Simulation summary

formula & symmetry & theory & 1/ε_∞ − 1/ε_0 \\
\hline
CaFe2Na3O12P3 & R-3c, #167 & r²SCAN+U, with HSE06's ε∞ & 0.271 \\